DFT results

Q: What does rev-vdW-DF2 give for the reaction CH3C(CH2)C(CH2)(CH3)O* → dmbd* + O* on Ru(0001) (dmbd: 2,3-dimethylbutadiene) (remark: this method missed its lab check)?
A: The E_TS − E_IS, with the adsorbed reactant as initial state is 0.40 eV.

Task: estimate the r2SCAN+rVV10//rev-vdW-DF2 result for the loss of one H atom from adsorbed CH3CHCH2 to the Mo(110) surface, leaving CH3CHCH* and H* (remark: the same calculation in rev-vdW-DF2 missed its lab check).
Answer: E_TS − E_IS, with the adsorbed reactant as initial state 0.43 eV and transition-state energy relative to the gas-phase reactant -1.54 eV